{"compound": "bare monoclinic HfO2(-111)", "system": "C atom (bonded to H, N and 2 C; one of 2 alike) of intact adsorbed SiH3(NiPr2), coverage 0.76 per nm²", "method": "PBEsol ΔSCF on r2SCAN+rVV10 geometries", "remark": "not checked against measurements; at best metastable, as a reacted form is lower", "core-level C 1s binding-energy shift (relative to C bonded to H, N and 2 C in gaseous SiH3(NiPr2)) [eV]": -0.74}
{"compound": "α-cristobalite SiO2(101) surface with 4.9 Cl atoms per nm²", "system": "C atom (in C2H6Al; bonded to 3 H and Al; one of 2 alike) of reacted AlMe3 (split into C2H6AlCl (with Cl from the slab, with no bond to the surface) and CH3 (on Si)), at a coverage of 0.61/nm²", "method": "r2SCAN ΔSCF on r2SCAN+rVV10 geometries", "remark": "not checked against measurements; other products may be lower", "C 1s core-level shift (CLS) referenced to C coordinated by 3 H and Al in the free AlMe3 molecule [eV]": -0.43, "initial-state shift ΔE_init(C 1s) relative to C bonded to 3 H and Al in a free AlMe3 molecule [eV]": 0.25, "final-state relaxation contribution to the C 1s BE shift with respect to the C atom bonded to 3 H and Al in the gas-phase trimethylaluminium molecule [eV]": -0.68}